Simulation summary

rock-salt InP [Fm-3m] by DFT (PBEsol) → density of states N(E) averaged over approximately EF ± 0.2 eV 0.525 states/eV per atom, average Fermi velocity 7.440 10⁵ m/s, isotropic shear modulus μ (Hill approximation) 38.68 GPa, polycrystalline Young's modulus (Hill) 100.8 GPa, elastic stiffness coefficient c11 166.2 GPa, elastic stiffness coefficient c12 44.43 GPa [measured: InP (F-43m): shear modulus = 33 GPa, Young's modulus = 86 GPa]
TiO2 [P6222], on the lattice of SnO2 by DFT (PBE) → average nearest-neighbour interatomic distance 1.891 Å, average of the 4 shortest interatomic distances from the Ti site 1.891 Å
ferroelectric TaLiO3 [R3c, no. 161], under biaxial strain of +2.25% in the (0001) plane by PET-MAD-S 1.6+D3(BJ) (machine-learned potential) → frequency of the lowest Γ-point optical mode (negative values denote imaginary frequencies) 136.0 cm-1
Pb4SeTe3 [R-3m, no. 166], ε = +3% along [11-20], all other strain components zero by DFT (PBE) → strain energy 6.341 meV per atom, uniaxial normal stress (compression negative) 1.961 GPa